DFT results

rutile TiO2, pair made of a vacant O site and Ga replacing Ti, charge 0, spin 1/2, about C1 symmetry, nucleus: Ti with 6 O at 1.84 to 2.06 Å, 2.82 Å from the atom with the most spin | r2SCAN on HSE06 geometries (remark: not checked against measurements; the defect's images may have set the spin's place) | ⁴⁷Ti quadrupolar coupling constant 21.5 MHz